First-principles data

r²SCAN+U with independent particles and HSE06's gap predicts that olivine-type CaMnGeO4 (gap: HSE06, wavelength: 589, thickness: 500) has a spread in the absorption edge across light polarizations of 0.35 eV, an absorption coefficient at 589 nm of 0.00 per μm, a theoretical maximum solar cell efficiency for a film 500 nm thick of 0.2 %, a high-frequency dielectric constant ε∞ in the independent-particle approximation of 3.16 and a reciprocal dispersive power of 39.4.

r²SCAN+rVV10 with independent particles and G0W0's gap gives K2Se2O7 [C2/c] (gap: G0W0, wavelength: 589, thickness: 500) a spread in the absorption edge across light polarizations of 0.16 eV, an absorption coefficient at 589 nm of 0.00 per μm, a theoretical maximum solar cell efficiency for a film 500 nm thick of 0.0 %, a high-frequency dielectric constant ε∞ in the independent-particle approximation of 2.56 and a reciprocal dispersive power of 70.6.

r²SCAN with independent particles and HSE06's gap predicts that indium oxide hydroxide [Pmn21] (gap: HSE06, wavelength: 589, thickness: 500) has a spread in the absorption edge across light polarizations of 0.38 eV, an absorption coefficient at 589 nm of 0.00 per μm, a theoretical maximum solar cell efficiency for a film 500 nm thick of 0.7 %, a high-frequency dielectric constant ε∞ in the independent-particle approximation of 3.54 and a reciprocal dispersive power of 31.7.

r²SCAN with independent particles and HSE06's gap gives wurtzite-stannite copper cadmium germanium sulfide [Pmn21] (gap: HSE06, wavelength: 589, thickness: 500) a spread in the absorption edge across light polarizations of 0.14 eV, an absorption coefficient at 589 nm of 4.02 per μm, a theoretical maximum solar cell efficiency for a film 500 nm thick of 25.4 % and a high-frequency dielectric constant ε∞ in the independent-particle approximation of 6.69.

r²SCAN with independent particles and HSE06's gap predicts that LiCu2SbS4 [I-42m] (gap: HSE06, wavelength: 589, thickness: 500) has a spread in the absorption edge across light polarizations of 0.07 eV, an absorption coefficient at 589 nm of 22.15 per μm, a theoretical maximum solar cell efficiency for a film 500 nm thick of 32.3 % and a high-frequency dielectric constant ε∞ in the independent-particle approximation of 8.36.

r²SCAN with independent particles and HSE06's gap predicts that Ag2In2SeS3 [C2] (gap: HSE06, wavelength: 589, thickness: 500) has a spread in the absorption edge across light polarizations of 0.22 eV, an absorption coefficient at 589 nm of 6.34 per μm, a theoretical maximum solar cell efficiency for a film 500 nm thick of 30.2 % and a high-frequency dielectric constant ε∞ in the independent-particle approximation of 6.41.